DFT results

1. Zn3AgCu2Sr3 (P-62c): DFT (PBEsol) (remark: doubtful: the cell and its end members may not have kept one structure) mixing energy relative to SrAgZn and SrCuZn in the P-62m structure 2.106 meV/atom
2. OsY4Br4 (C2/c), Re_Os, 1-in-4 replacement: PET-OMat-S (machine-learned potential) substitutional energy 0.47 eV
3. WMoS2Se2 (Pmc21), sheet, 1 layer: vdW-DF3-opt2 (remark: doubtful: it includes the strain energy of another functional's geometry) heat of formation -0.77 eV atom⁻¹
4. PtSeTe (P21/m), (010) slab, slab thickness = 5.9 Å: hybrid DFT (HSE06) theoretical energy gap 0.00 eV
5. ZnGdAsO (P4/nmm), (100) slab, slab thickness = 7.9 Å: DFT (r2SCAN) maximum local spin moment 6.914 Bohr magnetons
6. BeCs4P2 (R-3m), (10-10) slab, slab thickness = 8.6 Å: hybrid DFT (HSE06) theoretical Eg (direct) 0.623 eV
7. cadmium cyanamide (CdCN2) (R-3m), Sb_Cd, 1-in-8 replacement: hybrid DFT (HSE06) theoretical largest gap near EF 2.449 eV, theoretical ε(lowest unoccupied) − ε(highest occupied) 0.000 eV
8. LuYLa2O4Te2 (Amm2): DFT (PBEsol) conduction-band effective mass 4.26 m0
9. zero-dimensional perovskite tetracesium lead hexabromide (R-3c), Ga_Pb, 1-in-4 replacement: r2SCAN+rVV10 substitutional energy 1.57 eV
10. cadmium gallate (CdGa2O4) (P-42m), V_Cd^0, cell size N_atoms = 28: WC net spin magnetisation per cell 2 Bohr magnetons, maximum local spin moment 0.391 Bohr magnetons
11. MnZr3Sc3As2 (P31m): DFT (r2SCAN) mean density of states in a window of roughly ±0.4 eV centred on EF 1.044 states/eV per atom
12. CaScSb (I4/mmm): MACE-MPA-0 (machine-learned potential) average volume per atom 27.5 Å3/atom
13. ordered Sn0.2Ge0.8 (I41/a): hybrid DFT (HSE06) mean density of states in a window of roughly ±0.4 eV centred on EF 0.012 states/eV per atom
14. AlGa6P7 (Imm2), Se_P (site 4 of 4), 1-in-14 replacement: hybrid DFT (HSE06) theoretical largest gap near EF 2.016 eV, theoretical ε(lowest unoccupied) − ε(highest occupied) 0.000 eV
15. ScTeI, P_Te in a sheet, 1-in-12 replacement: r2SCAN+rVV10 (remark: doubtful) electron work function 5.82 eV
16. Mg6Si2N (Fm-3m): PET-OMat-S (machine-learned potential) average volume per atom 17.1 Å3/atom
17. ordered InP0.5Sb0.5 (I-42d): PET-OMat-S (machine-learned potential) average volume per atom 31.1 Å3/atom
18. CaCsCO3F (P-62m), Ge_C (site 2 of 2), 1-in-6 replacement: r2SCAN+rVV10 (remark: doubtful: it includes the strain energy of another functional's geometry) substitutional energy 1.87 eV
19. Zr5HfN6 (P-6m2): r2SCAN+SOC mean density of states in a window of roughly ±0.4 eV centred on EF 0.243 states/eV per atom
20. Li2KF3 (I4/mmm), (100) slab, slab thickness = 5.6 Å: N12-SX theoretical Eg (direct) 7.515 eV
21. Ra2TeF2 (I4/mmm), (101) slab, slab thickness = 8.5 Å: DFT (PBEsol) ionisation energy 2.57 eV
22. Sc4HfN5 (Immm), (010) surface, 4.5 Å film: GAM electron work function 2.66 eV
23. SrAg2AlSe4 (I222): PET-OMAD-S (machine-learned potential) heat of formation -0.80 eV atom⁻¹
24. BaScCuTe3 (P21/m), (010) surface, 8.5 Å film: SevenNet-l3i5+D3(BJ) (machine-learned potential) E_surf 0.59 J/m²